Simulation summary

crystal & space group & system & method & remark & C–Si separation averaged over 3 neighbours of the defect's carbon atom (64-site supercell, single-k-point sampling) [Å] & d(F–Si) at the defect (64-atom host supercell, 1 k-point) [Å] \\
\hline
diamond cubic Si & Fd-3m & interstitial C next to interstitial F, charge -1, Cs symmetry & HSE06 at r2SCAN's lattice & further local modes may be missing & 1.787 & 1.660 \\